Simulation summary

1. tetragonal PtY2N2 in I4/mmm: r2SCAN meta-GGA density of electronic states g(E) within roughly 0.2 eV on either side of the Fermi level 0.061 states/eV per atom